{"compound": "vacancy-ordered double perovskite potassium hexabromoplatinate(IV)", "system": "(111) face, d_slab = 12.2 Å", "method": "PW91", "remark": "doubtful: it includes the strain energy of another functional's geometry", "surface energy σ [J m⁻²]": 0.06}